We ran PBE on LiBaGe2 (Pnma) and found that its mean atomic volume is 25.9 Å^3/atom.
We ran r2SCAN on antiperovskite La₃SnC and found that its net magnetization is 0.00 μB per atom.
When unstrained W–20Mo–10Re is calculated with VASP (PBE) with the Peierls-Nabarro model, the shear modulus μ is 158 GPa, the tetragonal shear constant C′ is 166 GPa and the lattice friction stress at 0 K is 3.19 GPa.
We ran r2SCAN on LaAcAl4 (P6/mmm) and found that its heat of formation is -0.49 eV per atom.
When GeSi₁₀N₁₂ (#217) is calculated with r2SCAN, the bulk modulus K is 195 GPa.
We ran r²SCAN+rVV10 on the (10-2) surface of Ba3PtN (P21/c) and found that its electron work function is 2.44 eV.
When Al₂₂Ga₁₄N₃₆:As is calculated with VASP (PBE+U), the transition level referenced to the VBM is 0.5771 eV, the nonradiative hole capture barrier is 0.0524 eV and the log10 of the hole-capture rate coefficient is -6.69 cm³/s.
We ran r2SCAN on Rb3WO4F (I4/mcm) and found that its mean atomic volume is 20.2 Å^3/atom.
When cadmium metasilicate (#148) is calculated with r2SCAN, the donor level depth E_C − E_D (hydrogenic model) is 42.94 meV, the effective Bohr radius of a hydrogenic donor is 14.4 Å and the static dielectric constant for point-charge screening is 11.6.
We ran r²SCAN+D4 on 1T-TiTe2 (P-3m1) and found that its heat of formation is -0.83 eV per atom. In the lab, it shows a formation enthalpy of -50.9 kcal/mol.
When tantalum-doped WS₂ with a dopant concentration of 10^19 cm⁻³, grown at 900 °C and anion share 0.5 is calculated with VASP (PBEsol with hybrid band edges) (remark: an upper limit), the log₁₀(compensating charge density/cm⁻³) is 12.
When gadolinium oxybromide (#187) is calculated with r2SCAN, the mass density is 6.93 g/cm^3, the E_compound − E_competing phases is 226 meV/atom and the crystal binding energy relative to isolated atoms is 5.68 eV per atom.
When Sr₆Sb₂O₁₁ (#1) is calculated with r2SCAN, the calculated electronic band gap is 3.03 eV.
When tantalum-doped WSe₂ with a dopant concentration of 10^20.64 cm⁻³, grown at 900 °C and anion share 0.6 is calculated with HSE06 defect energies with mass action (remark: an upper limit), the log₁₀(compensating charge density/cm⁻³) is 12.
We ran r2SCAN on strontium fluoroberyllate (#14) and found that its mean atomic volume is 12.3 Å^3/atom.
We ran r²SCAN+rVV10 on the (10-14) surface of AcPaO4 (R-3m) and found that its valence band maximum below the vacuum level is 5.34 eV.
When YHfSi (I4/mmm) is calculated with r2SCAN, the largest atomic magnetic moment is 0.27 μ_B, the μ_0M is 0.19 T, the absolute DOS spin polarization at E_F is 10 % and the FM stabilisation energy against the most favourable competing order is 15 meV per magnetic atom.
When K₃Cu₃Se₂S (#63) is calculated with r²SCAN+rVV10, the E_compound − E_competing phases is 16 meV/atom.
When the Pt/Co₂/Rh₃ stack is calculated with spin-polarised PBEsol, the work function Φ is 5.19 eV.
When the Pt/AlP stack on (110) silicon (AlP thickness: 3 atomic layers) is calculated with our DFT code (LDA), the electron barrier Φ_e is 0.943 eV, the midgap state density (log10) is 13.44 per eV and cm² and the separation work is 2.23 J/m².
When Mg₂Pt₃Ge (#166) is calculated with r2SCAN, the net magnetization is 0.00 μB per atom.
When BiSbS₃ (#62) is calculated with r2SCAN, the net magnetization is 0.00 μB per atom.
When nickel dioxide (#58) is calculated with r2SCAN, the mean atomic volume is 8.5 Å^3/atom.
We ran r2SCAN on Zr₃Ni (#63) and found that its mean atomic volume is 19.9 Å^3/atom.
We ran our DFT code (r²SCAN) on Ga-doped Si (10^20.47 cm⁻³) grown at 1200 °C (remark: in holes, at the solubility limit) and found that its doping limit in cm⁻³ (log10) is 20.51.
When CuInSe₂ doped to 10^20.7 cm⁻³ with zinc and prepared at a growth temperature of 950 °C, a copper share of 1 and an anion share of 0.85 is calculated with our DFT code (r²SCAN), the acceptor binding energy is 0.0386 eV, the common logarithm of the solubility per cubic centimeter is 21.44 and the μ − μ_sat is -0.212 eV.
When Na3MoO4I (P4/nmm) is calculated with r²SCAN+U, the mean atomic volume is 18.5 Å^3/atom.
We ran r²SCAN+rVV10 on LiSbClF₅ (#1) and found that its energy separation between the highest and second-highest valence bands at the VBM k-point is 0.24 eV, its minimum energy separation to the next conduction band for states near the CBM is 4.37 eV and its minimum energy spacing between the highest and second-highest valence bands near the band edge is 0.07 eV.
When the (110) surface of LiPbF3 (Pm-3m) is calculated with r2SCAN, the valence band maximum below the vacuum level is 7.84 eV.
We ran r²SCAN+rVV10 on lead(IV) bromide (#2) and found that its heat of formation is -0.59 eV per atom.
When LaThTc₃Os (#164) is calculated with PBE, the mean atomic volume is 19.5 Å^3/atom.
We ran r2SCAN on Si: silicon with 3 Si and 1 H added, in charge state +1, structure f4a220 and found that its E_rel (start = 0) is -0.86 eV.